Calculated properties

crystal	symmetry	case	theory	remark	bond length H-H (at the defect) [Å]	net spin moment [μB]
cubic scandium oxide	Ia3̄	H-H pair (Hᵢ–Hᵢ), charge 0, C1 symmetry	r2SCAN meta-GGA	the structure may be metastable in r2SCAN	0.740	0